Q: What does DFT (r2SCAN) give for Mn4Ge2CN (P-3m1)?
A: The Mn 3d contribution to N(EF) in states per eV per Mn atom is 0.51, the Ge 4s contribution to N(EF) in states per eV per Ge atom is 0.037, the Ge 4p contribution to N(EF) in states per eV per Ge atom is 0.19, the C 2p contribution to N(EF) in states per eV per C atom is 0.16 and the N 2p contribution to N(EF) in states per eV per N atom is 0.26.

Q: What does r2SCAN+U give for Na₅U₂Cl₁₂ (No. 2)?
A: The resistivity × MFP, worst axis is 772 ×10⁻¹⁶ Ω m² and the spin polarization P of the electric current is 100 %.

Task: estimate the DFT (r2SCAN) result for ScRhSi₂ (No. 62).
Answer: ΔEf -0.95 eV atom⁻¹

Task: estimate the r2SCAN+U result for Cs₂KV₃F₁₂ (No. 2).
Answer: volume 16.8 Å3/atom